1. hexagonal ThCo3 (P6_3/mmc): r2SCAN net magnetic moment μ 0.67 μB per atom